First-principles data

crystal & case & method & remark & rise of the H2O (at 155.8 fs) [Å] \\
\hline
OH-bearing amorphous Al₂O₃ in reconstructed form, with HF added at 5.4 per nm² & recoil ejection of H2O from the surface, kick along the outward normal to the group H2O as a whole, which has no covalent bonds to the surface and whose O lies 0.96 Å below the highest atom, 1.11 nm² cell at 0 K, one trajectory after a recoil of 1.136 eV & r²SCAN molecular dynamics & may be off, as the trajectory didn't conserve energy well; a learned potential made the glass & 3.52 \\